Simulation summary

When a neutral Hf vacancy in HfSeH2 in R-3m (32-atom cell) is calculated with r²SCAN+D3(BJ), the average outward movement of the atoms coordinating the defect site is 0.081 Å and the largest displacement of a host atom is 0.571 Å.
When a neutral Al-on-Pt antisite (5-fold site) in LaPt2AlSi in P4/nmm (40-atom cell) is calculated with r2SCAN, the average outward movement of the atoms coordinating the defect site is 0.074 Å and the largest displacement of a host atom is 0.163 Å.